- TiOsP (P31m, No. 157), neutral osmium vacancy (VOs), 27-atom host supercell: PBEsol mean radial displacement of the defect's first coordination shell (positive outward) -0.026 angstrom, maximum change in position of a host atom 0.189 angstrom